Calculated properties

compound; space group; case; method; remark; surface energy per unit area [J/m^2]
Cr3N2 (11-26); R-3c, No. 167; -; DFT-r2SCAN; -; 1.6
Sr3Se2S (13-3); Cc, No. 9; -; r2SCAN+rVV10; -; 0.5
Dy3Sm2Ge4 (100); P2_1/c, No. 14; -; DFT-r2SCAN; -; 1.1
Tm3PbC; Pm-3m; (100) surface; DFT-r2SCAN; -; 1.1
Ga3CuP2Se2 (100); Fmm2, No. 42; -; r2SCAN+rVV10; -; 0.8
ZrSrNaSbO6 (100); F-43m, No. 216; -; DFT-r2SCAN; may be polar; 1.3
Ga2TeSe2; I41md; (103) surface; DFT-r2SCAN; -; 0.5
ZrSc3O (01-18); R3m, No. 160; -; DFT-r2SCAN; -; 1.5
zinc-blende GaSb; F-43m; (100) surface; r2SCAN+rVV10; -; 0.9
Ca2Nb2O7; Fd-3m; (100) surface; DFT-r2SCAN; -; 1.4
CoFeMn6 (301); P4/mmm, No. 123; -; DFT-r2SCAN; -; 2.0
Ti4CN; Imma; (211) surface; DFT-r2SCAN; -; 2.4
Ta3Ni7; P-1; (1-32) surface, no spin; r2SCAN+rVV10; -; 3.0
Ga3AsTeSe2 (310); Cm, No. 8; -; r2SCAN+rVV10; -; 0.6
NbBr4 (110); C2/m, No. 12; -; r2SCAN+rVV10; -; 0.2
Lu2TiO5; Ama2; (001) surface; DFT-r2SCAN; -; 0.9